Computed values

With transition-state theory on r2SCAN+rVV10 (no better than guessing on published processes), we obtain for the initial uptake of bis(cyclopentadienyl)dihydridomolybdenum after the inhibitor aniline (100 Pa; a full layer wherever it stays) on bare TiN(100) against amorphous Al2O3 terminated by 7.2 OH per nm² (precursor gas at 10 Pa) (remark: this method missed its lab check on sticking probabilities; first steps on ideal surfaces, not a film's selectivity; one patch of a glass that a learned potential made; the slab has a lower form; this approach missed its lab check on selectivity; uptake on TiN(100) is rough) a log₁₀ of the uptake selectivity ratio, TiN(100) over Al2O3, at 150 °C of -40.6.